{"compound": "the gas-phase ion-pair formation e⁻ + WOS2 → WOS⁺ + S⁻ + e⁻", "method": "ωB97M-V//ωB97X-D3(BJ)", "remark": "not checked against measurements", "thermodynamic energy threshold E_thr at 0 K [eV]": 10.78}
{"compound": "surface reaction ScCp2Cl(ads) + Al(CH3)2Cl(ads) → ScCp2(ads) + Al(CH3)2Cl2(ads) on Al/Sc-terminated Al3Sc(111)", "method": "harmonic transition-state theory on RPBE//rev-vdW-DF2", "remark": "the path may rise further; only an estimate, as no saddle converged; further bonds break past the saddle", "log10 of the forward rate coefficient in s⁻¹ per surface site at 200 °C, for unit coverages of the reactants": 3.0, "log10 of the forward rate coefficient in s⁻¹ per surface site at 300 °C, for unit coverages of the reactants": 4.7, "log10 of the forward rate coefficient in s⁻¹ per surface site at 400 °C, for unit coverages of the reactants": 5.9, "300 °C reverse rate constant per site at unit coverages, log10(k/s⁻¹)": 10.5}
{"compound": "Si dangling bond (backed by two N and one O) with added H near the interface of SiO2 on Si3N4", "system": "depth in a-Si3N4 = 0.7 Å, relative to interface 2", "method": "HSE06", "remark": "one site in one model; a lower structure may be missing; not checked against measurements", "H binding energy at fixed charge state q = 0 (free-atom reference, positive = bound) [eV]": 4.02, "binding energy of H relative to a free H atom (positive if bound), Fermi level at midgap of amorphous Si3N4 [eV]": 4.02, "dissociation energy for release of a free H atom, E_F = E_CBM of a-Si3N4 [eV]": 1.95}
{"compound": "reaction IrF6(g) + 6 AlCl3(g) + 3 H2(g) → Ir(s) + 6 AlCl2F(g) + 6 HCl(g)", "method": "rev-vdW-DF2", "remark": "this method missed its lab check, putting depositions too far uphill", "ΔE_rxn (electronic) [eV]": -7.45, "thermodynamic driving force as ΔG of reaction at 200 °C, each gas at 1 bar [eV]": -9.26, "thermodynamic driving force as ΔG of reaction at 300 °C, each gas at 1 bar [eV]": -9.63, "thermodynamic driving force as ΔG of reaction at 400 °C, each gas at 1 bar [eV]": -10.01}